DFT results

- BaPd2Al(010) surface in Pmmn, #59, film thickness 10.4 Å: v2-sregTM workfunction 3.6 eV
- CoNi2Al4 in C2/m, (100) surface, 13.1 Å film: WC (remark: doubtful: the k-mesh, or the interpolation on it, may be too coarse) workfunction 4.1 eV